First-principles data

Within DFT-r2SCAN, an In atom (bonded to 6 O; 3.56 Å from the defect) at an O vacancy (charge +2; the missing O was bonded to 3 In; nearest metals In at 2.3 Å, In at 2.4 Å, In at 3.0 Å, Ga at 3.5 Å and In at 3.6 Å) in low-density amorphous InGaZnO4 (5.53 g/cm³) (remark: not checked against measurements; a learned potential made the glass; includes a lasting rearrangement of the glass; without the cell's charged background, about 0.2 eV higher per unit of positive charge; with the core hole its sign may differ) is found to have an initial-state In 1s core-level shift (CLS) from the mean In binding energy in the defect-free film of 0.10 eV and a ΔE_B(In 1s, initial state) with respect to the same site in the defect-free cell of 0.07 eV. Within DFT-r2SCAN, V_O with added Cl near the a-SiO2/a-InGaZnO4 interface (model 2) (3.2 Å into the amorphous InGaZnO4 from interface 1) (remark: one site in one model; a nearby site is lower; a lower state of another sort isn't counted; a lower structure may be missing; not checked against measurements) is found to have a passivation reaction energy referenced to Cl2 molecules, with the Fermi level at mid-gap of amorphous InGaZnO4 (negative = exothermic) of -1.97 eV and a reaction energy for passivating the defect with HCl and liberating 1/2 H2, Fermi level at the middle of the amorphous InGaZnO4 band gap (exothermic negative) of -1.00 eV. (0001) cleavage with Y replacing Co atoms at the fracture plane in Co (#194) (4.78 Y per nm² or 1 per 4 primitive cells of the plane, neutral cell, cut between atomic planes 1.98 Å apart, with Y on the relaxed surface after cleaving) was studied in DFT-PBEsol, where its q_Bader(Y) equals 1.33 e, its minimum Y-Co distance equals 2.72 angstrom, its height h_Y above the highest host surface atom equals 1.16 angstrom and its magnetic moment on the Y atom equals 0.28 μB. the reaction Al(CH3CH(CH2)CH3)2(CH2CHCH2)* → Al(CH3CH(CH2)CH3)(CH2CHCH2)* + CH3CH(CH2)CH3* on Al/Co-terminated CoAl(110) was studied in rev-vdW-DF2, where its breaking Al-C bond distance at the TS equals 2.68 angstrom, its magnitude of the imaginary frequency at the transition state in the rigid-slab approximation equals 151 cm⁻¹, its net Bader charge of the adsorbate at the transition state equals -0.33 e and its zero-point energy contribution to the forward activation barrier equals 0.00 eV. A C atom (bonded to 2 F and C, and to Ir of the surface) of intact adsorbed hexafluorobutadiene on Ir(111)-(2×2)-O (θ = 1/4, fcc sites) (coverage 0.98 per nm²) was studied in r2SCAN ΔSCF on r2SCAN+rVV10 geometries (remark: not checked against measurements; at best metastable, as a reacted form is lower; a bond of the surface opens), where its C 1s CLS (reference: C bonded to 2 F and C in C4F6 gas, adsorbate-free surface WF added) equals -2.76 eV, its C 1s BE shift due to initial-state effects (reference: C attached to 2 F and one other C in an isolated C4F6 molecule, after addition of the work function of the surface without adsorbate) equals 0.06 eV and its core-hole screening contribution to the C 1s XPS shift from C coordinated to 2 F and C in C4F6 vapor with the pre-adsorption surface work function added equals -2.82 eV. Zn on Si's site in 4H-SiC (P63mc) (4H polytype, charge 0, spin 1, on the hexagonal site of Si, about Cs symmetry) was studied in r2SCAN on HSE06 geometries (remark: such values missed their lab check; not corrected for spin contamination; values under 150 MHz may be the supercell's), where its ZFS parameter D (spin-spin only) equals 1824 MHz and its magnitude of the transverse zero-field splitting from dipolar spin-spin coupling alone equals 14 MHz. Bi incorporated on the Zr sublattice (BiZr) in zircon-type ZrSiO4 was studied in r2SCAN with HSE06 band edges (remark: this method missed its lab check), where its most positive thermodynamically stable charge state equals 1 e and its q_min (lowest stable charge state) equals -1 e. the reaction NH2NH* → NH2* + NH* on N-terminated ε-TaN(10-11) was studied in optB88-vdW//rev-vdW-DF2 (remark: the same calculation in rev-vdW-DF2 missed its lab check), where its forward barrier E_a,fwd, referenced to the adsorbed reactant equals 0.27 eV. The band of the symmetric N-C stretch of CH3 bonded to N (mixed with the rock of CH3 bonded to N; one mode per cell) at the reacting site after the step SiMe3(NMe2) → SiMe3* + NMe2* on adsorbate-free (-111) face of monoclinic-phase HfO2 (1.3 nm² cell) was studied in r2SCAN+rVV10 (remark: such values missed their lab check in r2SCAN+rVV10; the product may have lower forms), where its harmonic vibrational wavenumber ν̃ equals 883 cm⁻¹ and its harmonic band position after H → D exchange equals 793 cm⁻¹. Within DFT-HSE06, O_i point defect near the SiO2-on-Si3N4 interface (5.5 Å into the amorphous SiO2 from interface 1, bonded to 2 Si at charge 0, bonded to 2 Si at charge -2) (remark: one site in one model; the defect moves or rebonds away from this site) is found to have a net magnetic moment (spin only) in charge state 0 of 0.00 μB, a shortest bond length of the O atom, to Si, charge state 0 of 1.612 angstrom and an intrinsic atomic orbital (IAO) partial charge of O in charge state 0 of -0.91 e. Within r2SCAN+rVV10, the reaction RuCp2 → C10H9Ru* + H* (by C-H scission, on the surface's metal atoms; RuCp2 = bis(cyclopentadienyl)ruthenium) at a full inhibitor layer of butylphosphonic acid (bound by BuPO3H2 → PC4H10O3* + ½ H2; 5.6 per nm²) on bare TiN(100) (1.78 nm² cell) (remark: not checked against measurements; a surface atom is drawn up, over an unknown barrier; from a constrained structure, not a true saddle; its electronic state is in doubt) is found to have a ΔE_TS (vs. separated reactants) of 10.56 eV, an E_a from the adsorbed state of 11.01 eV and a transition-state energy difference between the inhibited and uninhibited surfaces (inhibited − uninhibited, each at its best site) of 9.82 eV. Within r2SCAN+rVV10, a MoSe2/WSe2/WSe2 trilayer with AbA BaB AbA stacking (bottom to top) (sites lettered from the bottom, anions in capitals, strained to a common lattice) (remark: not checked against measurements) is found to have a computed E_g of 1.18 eV. Within DFT-HSE06, sodium atom replacing tungsten in a free-standing 2H-WSe2 monolayer (remark: not checked against measurements) is found to have a zero-charge formation energy from bcc Na and bcc W metals of 4.58 eV. InP (#216) (in uniaxial strain normal to (110), lateral lattice held) was studied in DFT-r2SCAN, where its volume strain ε_V in tension at ε = 18% equals 18.0 %, its volume strain ε_V in tension at ε = 21% equals 21.0 %, its volume strain ε_V in tension at ε = 24% equals 24.0 %, its volume strain ε_V in tension at ε = 27% equals 27.0 % and its volume strain ε_V in tension at ε = 30% equals 30.0 %. Within DFT-r2SCAN, a vacant Si site (VSi) in Ta2Si (#140) (remark: not checked against measurements; a lower path may exist) is found to have an activation volume of migration in the basal plane of 12.7 Å^3, an in-plane attempt frequency ν* (Vineyard), basal plane of 16 THz and an absolute value of the imaginary vibrational frequency at the transition state for diffusion within the basal plane of 2.7 THz. The jump of one solute Fe atom into a neighboring Mo vacancy in Mo (Im-3m) (2.73 Å jump with fractional vector 0.5, 0.5, 0.5) was studied in DFT-PBEsol (remark: not checked against measurements), where its activation barrier for the jump equals 0.83 eV.